First-principles data

C_{O}–P_{Si} in low quartz (silicon dioxide) (charge state +1, C1 symmetry) was studied in HSE06 at r2SCAN's lattice, where its average distance between the defect P atom and 3 neighboring O atoms equals 1.533 Å and its C-P bond distance at the defect site equals 1.711 Å.
The point defect P_{Al} in alpha-aluminum oxide (space group R-3c) (charge state +2, C3 symmetry) was studied in RPBE at r2SCAN's lattice, where its average distance between the defect P atom and 3 neighboring O atoms equals 1.698 Å.